With r2SCAN+rVV10, we obtain for NiCa₃Ba (space group Pmn2₁) a Ba 5d partial density of states at the Fermi level per eV per Ba atom of 1.10, a Ca 3d partial density of states at the Fermi level per eV per Ca atom of 0.36 and a Ni 3d partial density of states at the Fermi level per eV per Ni atom of 0.12.